DFT results

rev-vdW-DF2 predicts that BaRh3Ge2 in P6/mmm (remark: doubtful: it includes the strain energy of another functional's geometry) has a ΔHf of -0.47 eV per atom. hybrid DFT (HSE06) gives tetragonal ScPt₅As in P4/mmm (remark: doubtful: it includes the strain energy of another functional's geometry) a ΔHf of -0.95 eV per atom. AM05 gives rhombohedral Al₇P₂As₃Bi₂ in R3m (remark: doubtful: it includes the strain energy of another functional's geometry) a ΔHf of -0.22 eV per atom. DFT (r2SCAN) gives monoclinic PbLaFeSnO₆ in Pc (remark: not the ground state) a ΔHf of -2.15 eV per atom. DFT (r2SCAN) predicts that orthorhombic Sc₂Ti₂BiSb in Cmcm has a ΔHf of -0.65 eV per atom. DFT (PBEsol) predicts that hexagonal V₄AuAlSi₂ in P6̄m2 has a ΔHf of 0.10 eV per atom. AM05 gives rhombohedral HgAl₄P₄Te in R3m (remark: doubtful: it includes the strain energy of another functional's geometry) a ΔHf of -0.37 eV per atom. MACE-MPA-0 (machine-learned potential) predicts that full-Heusler ZrCo₂Ga in Fm3̄m has a ΔHf of -0.44 eV per atom. hybrid DFT (HSE06) predicts that Ta2NbW5 in Cmmm (remark: doubtful: it includes the strain energy of another functional's geometry) has a ΔHf of -0.08 eV per atom. MACE-MPA-0 (machine-learned potential) gives tetragonal FePt₆Ag in P4/mmm a ΔHf of -0.10 eV per atom. hybrid DFT (HSE06) predicts that tetragonal Mo₂RhNi in P4/mmm has a ΔHf of 0.00 eV per atom. DFT (r2SCAN) predicts that orthorhombic Au₂Cu₃NiBi₂ in Amm2 has a ΔHf of 0.17 eV per atom. hybrid DFT (HSE06) gives wilkmanite (Ni3Se4) in C2/m a ΔHf of -0.29 eV per atom. DFT (PBEsol) gives monoclinic Cr₂HfTaC₂N₂ in C2/m a ΔHf of -0.67 eV per atom. DFT (r2SCAN) predicts that ZnNi3 in I4/mmm (remark: doubtful: it includes the strain energy of another functional's geometry) has a ΔHf of -0.10 eV per atom. AM05 gives orthorhombic Mg₃HfTi₂Pt₆ in Cmmm (remark: doubtful: it includes the strain energy of another functional's geometry) a ΔHf of -0.87 eV per atom. DFT (r2SCAN) predicts that hexagonal Cd₄Pd₂GaAl in P6̄m2 has a ΔHf of -0.34 eV per atom. DFT (r2SCAN) predicts that tetragonal Mg₂Hg₂ZnSe₅ in I4̄m2 has a ΔHf of -0.83 eV per atom. DFT (r2SCAN) gives monoclinic InSbTe₂ in C2/m a ΔHf of -0.20 eV per atom. MACE-MPA-0 (machine-learned potential) gives orthorhombic Ti₂PdAuGa₄ in Amm2 (remark: doubtful: it relaxed to a cell whose proportions differ from the given one's by over 8%) a ΔHf of -0.41 eV per atom. rVV10 gives C10H12As2O4 in P-1 a ΔHf of -0.27 eV per atom. MACE-MPA-0 (machine-learned potential) predicts that orthorhombic MoWTiHf₂N₅ in Imm2 has a ΔHf of -1.14 eV per atom. DFT (PBEsol) gives Ir2NbGe2 in I4/mmm a ΔHf of -0.10 eV per atom. PET-OMat-S (machine-learned potential) gives orthorhombic V₆WFe in Amm2 a ΔHf of -0.08 eV per atom. hybrid DFT (HSE06) predicts that tetragonal Na₂TlPTe₄ in I4̄2m has a ΔHf of -0.43 eV per atom. DFT (PBEsol) predicts that monoclinic Ag₆AsPTe₈ in Pm has a ΔHf of 0.07 eV per atom. PET-OMat-S (machine-learned potential) gives tetragonal CaMgFeGa₂ in P4/mmm (remark: not the ground state) a ΔHf of -0.16 eV per atom. DFT (LDA) gives orthorhombic Pt₃Ni₂CuAl₆ in Cmmm (remark: doubtful: it includes the strain energy of another functional's geometry) a ΔHf of -0.74 eV per atom. SCAN predicts that monoclinic TaSi₆CGe₆ in Cm (remark: doubtful: it includes the strain energy of another functional's geometry) has a ΔHf of 0.35 eV per atom. hybrid DFT (HSE06) predicts that orthorhombic Bi₂SbS₄ in Imma has a ΔHf of -0.16 eV per atom. DFT (r2SCAN) gives orthorhombic Sc₂AlSi₂ in Immm a ΔHf of -0.74 eV per atom. PET-OMat-S (machine-learned potential) predicts that Sc3Fe2Au in P4/mmm has a ΔHf of -0.32 eV per atom.